Simulation summary

Q: What does HSE06 give for AlBAsSb (No. 25) (-0.5% (001) biaxial strain)?
A: The N(E) within ~0.2 eV of E_F is 0.009 states/eV per atom.

Q: What does LAK give for ordered Al0.8Ga0.2As (No. 44)?
A: The calculated bandgap is 2.12 eV.

Q: What does HSE06 give for CsMg4PAs2 (No. 123) (+2% biaxial strain parallel to (100), zero out-of-plane strain)?
A: The frequency of the lowest Γ-point optical mode (negative values denote imaginary frequencies) is 29.53 cm⁻¹.

Task: estimate the PBEsol result for RhAsSe (P213) (at 10 GPa).
Answer: mean atomic volume 16.3 Å³/atom